Calculated properties

Q: What does DFT-r2SCAN give for cubic Y3Fe4Si4 (I-43m, #217)?
A: The avg. Bader charge (Y) is 1.64 e, the avg. Bader charge (Fe) is -0.32 e and the avg. Bader charge (Si) is -0.90 e.